First-principles data

amorphous InGaZnO4 (a-InGaZnO4), Ga atom (bonded to 4 O; 2.59 Å from the defect) at interstitial H (charge -1; as a hydroxyl; nearest metals Zn at 2.3 Å, Ga at 2.3 Å, Ga at 2.5 Å, Ga at 2.6 Å and Zn at 2.9 Å) by r2SCAN (remark: not checked against measurements; a learned potential made the glass; it may ionize in a larger cell; metals trap two of the electrons, and in HSE06 such forms are almost never as stable as charge +1; without the cell's charged background, about 0.2 eV higher per unit of positive charge; with the core hole its sign may differ) -> Ga 1s XPS binding energy shift (initial-state approximation) referenced to the mean of all Ga sites in the defect-free film -0.06 eV, Ga 1s BE shift (initial state only, same atom, defective minus pristine) -0.03 eV